Simulation summary

- the reaction Al(CH3CH(CH3)O)(C2H5)2* → Al(CH3CH(CH3)O)(C2H5)* + C2H5* on Al-terminated γ-TiAl(110): rev-vdW-DF2 (remark: this method missed its lab check) Ea from the adsorbed reactant 0.04 eV, ETS − E(gas-phase reactant) -1.99 eV
- adsorbed CH2F2 on the distorted bare c-TaN(100) surface, 0.65 intact molecules per nm²: r2SCAN+rVV10 (remark: this method missed its lab check; the thin slab distorts; the surface is metastable, as it has a lower form) ΔE_ads (negative means binding) -0.62 eV
- p(2×2)-O/Ir(111) (0.25 ML, fcc hollow), C atom (bonded to 2 O and C) of intact adsorbed acetic acid, adsorbate coverage of 0.98 per nm²: PBEsol ΔSCF on r2SCAN+rVV10 geometries (remark: at best metastable, as a reacted form is lower) C 1s core-level binding energy relative to EF (calibrated against one experimental peak) 287.64 eV
- CuAl2 intermetallic (space group I4/mcm), Ti_Al-C_i pair, modelled in a 96-site supercell of the θ phase: r²SCAN Ti–C distance in the lowest-energy configuration found 4.62 angstrom
- Al site occupied by La in a stack of amorphous Al2O3 between two TiN(001) contacts, at interface 1, 3.0 Å from the electrode's outer plane, bonded to 4 O, 8.6×10¹³ per cm²: r²SCAN (remark: one site in one model; includes a wider rearrangement of the stack; not checked against measurements) formation energy at the electrode's Fermi level (against double hcp La and fcc Al) -0.60 eV
- Rh (space group Fm-3m), freestanding 0.67 nm thick membrane with (110) surface orientation, made, 5 atomic layers thick, top surface covered by an ordered fluorine overlayer at 9.8 atoms nm⁻²: r²SCAN (remark: magnetic here, unlike the bulk, perhaps spuriously; functionals differ widely on its moments) Fermi-level DOS normalized per conductor atom 1.39 states/(eV atom)
- La-substituted Ta site in an a-Ta2O5 stack with TiN(001) electrodes on both sides and 5.2 more O per square nanometre, in a-Ta2O5, 10.3 Å from the outermost atomic plane of the electrode at interface 1, coordinated by 7 O, 8.6×10¹³ cm⁻²: LAK (remark: one site in one model; includes a wider rearrangement of the stack; a lone defect's would differ; not checked against measurements) formation energy at the electrode's Fermi level (against double hcp La and bcc Ta) -0.58 eV
- gaseous dimethyl sulfide (Me2S), C atom (bonded to 3 H and S; one of 2 alike), gas phase, single molecule: HSE06 ΔSCF on r2SCAN+rVV10 geometries C 1s core ionization energy (vacuum-level reference, calibrated using one measured peak) 291.23 eV, shift in C 1s core ionisation energy relative to carbon attached to 4 H in CH4 gas 0.39 eV
- Ru(0001) (bare) versus SiOCH, represented by methylated amorphous SiO2 with 2.8 Si–CH3 and 1.4 OH per nm², initial uptake of (1,3-cyclohexadiene)(p-cymene)ruthenium after the inhibitor (dimethylamino)trimethylsilane (100 Pa; a layer with a one-molecule gap in each cell wherever it stays, which leaves SiOCH with none), precursor pressure at the surface 10 Pa: transition-state theory on optB88-vdW//r2SCAN+rVV10 (no better than guessing on published processes) (remark: r2SCAN+rVV10 missed its lab check on sticking probabilities; first steps on ideal surfaces, not a film's selectivity; one patch of a glass that a learned potential made; the limits are for a further step that takes 1 s or no time; the slab may have a lower form; this approach missed its lab check on selectivity; uptake on Ru(0001) may be too high; uptake on SiOCH may be too low) log10 uptake-rate ratio, Ru(0001) over SiOCH, at 150 °C (lower bound) 5.0, log10 uptake-rate ratio, Ru(0001) over SiOCH, at 250 °C (lower bound) 2.1, log10 uptake-rate ratio, Ru(0001) over SiOCH, at 350 °C (lower bound) -0.2, upper limit of log10(R_Ru(0001)/R_SiOCH) for uptake at 150 °C 10.7, upper limit of log10(R_Ru(0001)/R_SiOCH) for uptake at 250 °C 12.5, upper limit of log10(R_Ru(0001)/R_SiOCH) for uptake at 350 °C 13.7
- oxygen vacancy in amorphous mixed Ga–Zn oxide, metal ratio Ga:Zn = 5:1, realization no. 1 of the 174-atom cell: HSE (remark: a learned potential made the glass; not checked against measurements; corrected for the glass's own relaxation; a lower path may be missing) long-range migration enthalpy Em from the ground-state site, q = +2 1.96 eV
- monoclinic ZrO2 (space group P21/c), C on O's site next to interstitial H, charge -1, on the O site with 4 Zr at 2.15 to 2.27 Å, atom: O with 4 Zr at 2.11 to 2.34 Å, 2.7 Å from the defect: r2SCAN ΔSCF (remark: such values missed their lab check) O 1s core-level shift relative to the same site in the perfect crystal -0.33 eV, O 1s core-level binding energy shift relative to the average over O sites in the perfect crystal -0.10 eV, initial-state term of ΔEB(O 1s) (defective minus perfect crystal, same site) -0.27 eV, core-hole screening component of the oxygen 1s XPS chemical shift vs. the same crystallographic site in the defect-free crystal -0.06 eV
- ferroelectric LiNbO3 (space group R3c), Cr_Nb defect: HSE shortest Cr–O separation, defect charge +1 1.62 angstrom, magnitude of the Cr displacement from its lattice site for defect charge +1 0.05 angstrom, shortest Cr–O separation, defect charge 0 1.62 angstrom, magnitude of the Cr displacement from its lattice site for defect charge 0 0.06 angstrom, shortest Cr–O separation, defect charge -1 1.78 angstrom, magnitude of the Cr displacement from its lattice site for defect charge -1 0.05 angstrom
- hafnium osmium silicide (HfOsSi) (space group Ima2), r²SCAN meta-GGA geometry, axes labelled b, a, c from longest to shortest: r2SCAN+SOC + Boltzmann transport with a constant mean free path (remark: not checked against measurements) three-axis average of the transverse orbital MR at a field-mean free path product of 100 T nm 1.8 %, three-axis average of the transverse orbital MR at a field-mean free path product of 1000 T nm 40 %, three-axis-averaged longitudinal orbital magnetoresistance at Bλ = 100 T·nm 0.56 %, three-axis-averaged longitudinal orbital magnetoresistance at Bλ = 1000 T·nm 12 %
- bare β-Si3N4(0001), O atom (bonded to C, and to Si of the surface) of intact adsorbed CO, coverage 0.67 per nm²: r2SCAN ΔSCF on r2SCAN+rVV10 geometries (remark: not checked against measurements; the surface is metastable, as it has a lower form; less sure, as electrons probably drifted into a level that the hole pulls down) ΔBE(O 1s) vs. O bonded to C in CO(g) -4.13 eV, core-hole screening part of the O 1s CLS relative to O bonded to C in an isolated CO molecule -3.69 eV
- lanthanum silicide (LaSi2) (space group I4_1/amd), La_Si defect: RPBE + dilute-defect thermodynamics (remark: not checked against measurements) effective defect formation energy E_f,eff from the local Arrhenius slope of concentration at 300 °C, stoichiometric compound 5.52 eV, effective formation energy at 300 °C with 0.2 at.% excess La 3.36 eV, effective formation energy at 300 °C with 0.2 at.% excess Si 6.67 eV
- isolated neutral Ar–Lu atom pair, lowest electronic state found, relative to the separated-atom limit: scalar-relativistic ωB97M-V (remark: not checked against measurements) interatomic potential at 0.3 Å 7450.1 eV, interatomic potential at 0.35 Å 4969.7 eV, interatomic potential at 0.4 Å 3436.6 eV, interatomic potential at 0.45 Å 2416.6 eV, interatomic potential at 0.5 Å 1725.1 eV, interatomic potential at 0.6 Å 939.4 eV
- gaseous GaH3(SMe2), name: (dimethyl sulfide)trihydridogallium: B2GP-PLYP-D3(BJ)//ωB97X-D3(BJ) (remark: not checked against measurements; the ion is at best metastable; a dipole-bound anion wouldn't show in this basis) adiabatic electron affinity (AEA) with the anion as a loose complex of fragments -0.29 eV
- the aqueous cleavage of the Hf-N bond of Hf(NH2)3-NHHf(NH2)3 (a cluster model of a nitrogen-rich nitride of Hf) by HF2⁻, 3 further explicit waters, etchant at 1 mol/L, a path on which the metal first binds the new group: LC-ωPBE-D3(BJ)/SMD//B3LYP-D4 (remark: this method missed its lab check; in ωB97M-V/SMD it lies below a neighboring minimum, so is no barrier from that side; includes the metal's uptake of water; the metal may hold too few waters; forms with a further bridge, which can be much lower, were left out) Gibbs free energy of the first transition state (Hf-F bond formation) relative to the separated reactants at 25 °C -337.1 kJ/mol
- amorphous In-Ga mixed oxide with a molar In-to-Ga ratio of 2:1, In atom (bonded to 5 O at 2.03 to 2.19 Å), sample 2, generated by quenching, no defect introduced: r²SCAN (remark: such values missed their lab check, which had only other elements; a learned potential made the glass) ¹¹⁵In NQCC (C_Q) 160 MHz, EFG asymmetry parameter η 0.39
- amorphous InGaZnO4 of low density (5.24 g/cm³), Zn atom (neighbours O at 1.88, 1.89 and 1.91 Å; nearest metal Ga at 3.02 Å; 2.06 Å from the defect) at an O vacancy (charge +1; the missing O was bonded to 2 Ga and 1 Zn; nearest metals Ga at 1.8 Å, Zn at 2.1 Å, Ga at 2.5 Å, In at 3.4 Å and In at 3.7 Å): HSE06 on r2SCAN geometries (remark: a learned potential made the glass; this form is never the stable one in HSE06) atomic s spin population ρs in the PAW sphere 0.002 electrons, np↑ − np↓ within the atomic PAW sphere 0.011 electrons, d spin density integrated over the atom's PAW sphere 0.012 electrons
- clean TiN(100) surface, surface Ti atom (bonded to 5 N, and to C of the adsorbate; 0.1 Å below the adsorbate-free surface's top heavy atom; one of 2 alike) beside intact adsorbed CoCp(CO)2, adsorbate coverage of 0.86 per nm²: RPBE ΔSCF on r2SCAN+rVV10 geometries (remark: its lab check passed, but had no case like this; partly dissociated, with a bond stretched by over 18%) Ti 2p3/2 binding energy shift relative to the substrate peak 0.08 eV
- hydrogen-terminated silicon (100)-(2×1) with one hydrogen atom at each end of every dimer, band of the twist of CH2 bonded to C and N (3 modes per cell) at the reacting site after the step Si-H* + Hf(NEtMe)4 → Si-Hf(NEtMe)3* + HNEtMe, lateral cell size 1.2 nm²: rev-vdW-DF2 (remark: the product may have lower forms) intensity-weighted ⟨ν̃_harm⟩ 1291 cm^-1
- amorphous In-Zn oxide (In:Zn = 1:1), O atom (bonded to 1 In and 3 Zn; 2.95 Å from the defect) at an O vacancy holding one H (charge +1; as H on metal; the missing O was bonded to 3 In and 1 Zn; nearest metals Zn at 2.0 Å, In at 2.2 Å, In at 2.2 Å, In at 2.7 Å and Zn at 3.3 Å): r²SCAN (remark: such values missed their lab check; a learned potential made the glass) ¹⁷O NMR quadrupolar coupling parameter C_Q -1.45 MHz, EFG asymmetry parameter η 0.45
- the gas-phase protolysis SiCl4 + CH3CH(CH3)OH → SiCl3OCH(CH3)2 + HCl: ωB97X-D3(BJ) newly formed Si–O bond distance in product 1 1.61 angstrom, Mayer bond order of the new Si-O bond in the first product 1.30, Hirshfeld charge q(Si) in the first product 0.40 e, distance between the newly bonded H and Cl atoms in the second product 1.28 angstrom, BO_Mayer(H–Cl) of the new bond in product 2 0.99
- dissociation of adsorbed Mo(CO)4 into adsorbed Mo(CO)3 and CO on the Si-terminated Mo5Si3(110) surface: rev-vdW-DF2 (remark: this method missed its lab check) Ea from the adsorbed reactant 0.12 eV
- beta-SiC, As_C defect, q = +1, without phonon-carrier scattering: PBEsol (partly with r2SCAN force constants) + T-matrix and Boltzmann transport (remark: the same calculation in r2SCAN missed its lab check on dopants that give free carriers; the defect's scattering is probably a little low; may not be converged in the phonon mesh; rough, as it's largely extrapolated to long waves) phonon thermal conductivity at 300 K and a defect density of 1 × 10²¹ cm⁻³ 79.2 W/m·K
- aqueous cleavage of the Si-Si bond of SiH2(OH)-SiH2PH2 (a cluster model of phosphorus-doped silicon) by F⁻, 3 additional explicit H₂O, etchant at 1 mol L⁻¹, associative reaction path: ωB97M-V/C-PCM//B3LYP-D4 (remark: this method missed its lab check) G(reactant complex) − G(separated reactants) at 25 °C 21.3 kJ/mol, Gibbs free energy of the first transition state (Si-F bond formation) relative to the separated reactants at 25 °C 47.0 kJ/mol, G(first intermediate, adduct) − G(separated reactants) at 25 °C 27.0 kJ/mol, free energy of the second transition state (Si–Si bond breaking) with respect to the isolated reactants at 25 °C 39.0 kJ/mol, G(INT2) − G(separated reactants) at 25 °C (bond broken, new group on the center) 33.4 kJ/mol, relative Gibbs energy of the third transition state (hydrogen transfer, 25 °C, separated reactants = 0) 33.1 kJ/mol
- SiH(NMe2)3 adsorbed on amorphous SiO2 with 4.1 OH per nm², coverage 0.69 per nm², intact: RPBE-D3//r2SCAN+rVV10 (remark: the same calculation in r2SCAN+rVV10 missed its lab check; one small patch, and a learned potential made the glass; the surface is metastable, as it has a lower form) ΔE_ads (negative means binding) -1.24 eV
- a-HfO2 with a surface OH coverage of 6.7 per nm², reaction [C5H7O2]* + Hf(NEtMe)4 → NEtMe* + [C5H7O2]Hf(NEtMe)3* (Hf(NEtMe)4 = tetrakis(ethylmethylamido)hafnium) at a full inhibitor layer of acetylacetone (enol) (bound by Hacac + OH* → C5H7O2* + H2O; 3.3 per nm²), lateral cell area: 1.19 nm²: ωB97M-V//r2SCAN+rVV10 (remark: not checked against measurements; a higher saddle may lie on the way; an unconfirmed saddle; one patch of a glass that a learned potential made) energy of the transition state with respect to the separated reactants 1.41 eV
- RuAl intermetallic (space group Pm-3m), 1/2[1-11](110) slip, biaxially compressed by 2% in the plane: PBEsol on r2SCAN geometries (remark: not checked against measurements) unstable SFE with both in-plane and out-of-plane relaxation 1000 mJ/m²
- electron-impact fragmentation of CFCl2I gas into the cation CFCl2⁺ and the atomic anion I⁻: ωB97M-V//ωB97X-D3(BJ) (remark: not checked against measurements) thermochemical threshold at 0 K 6.98 eV
- CH2CC–ScSi(010) adsorption system (scandium/silicon surface termination, Miller indices in the c < a < b setting): RPBE//rev-vdW-DF2 (remark: the same calculation in rev-vdW-DF2 missed its lab check) E_form using CH4 gas and H2 gas as references 4.49 eV